crystal; case; method; remark; result
gaseous Ru(C4H6)(CO)2; name: (butadiene)dicarbonylruthenium; ωB97X-D3(BJ); -; "smallest ruthenium–carbon internuclear separation (central atom to ligand) 1.892 angstrom; maximum Ru–C distance (central atom to ligand) 2.209 angstrom; C–Ru–C angle 96 degrees; smallest C-Ru-C4H6 angle 124 degrees; largest C-Ru-C4H6 angle 125 degrees"
gaseous Ru(CO)4(SMe2)⁻; doublet, in loosely held pieces, anion of: tetracarbonyl(dimethyl sulfide)ruthenium; ωB97X-D3(BJ); -; "d_min(Ru–C) 1.864 angstrom; Ru–S interatomic distance 4.905 angstrom"
gaseous Ru(CO)4(NMe3); -; PBE0-D3(BJ); -; "shortest Ru-C distance, centre to ligand 1.870 angstrom; max. Ru-C bond length (central atom to ligand) 1.933 angstrom; coordination bond length Ru-N, central atom to ligand 2.247 angstrom; intrinsic atomic orbital charge on the central Ru 0.53 e; Bader charge of the central Ru atom 0.75 e"
gaseous Ru(PhEt)(cod)⁻; doublet, anion of: (1,5-cyclooctadiene)(ethylbenzene)ruthenium; ωB97X-D3(BJ); the ion is at best metastable; "smallest ruthenium–carbon internuclear separation (central atom to ligand) 2.078 angstrom; maximum Ru–C distance (central atom to ligand) 2.583 angstrom; PhEt-Ru-cod angle 177 degrees"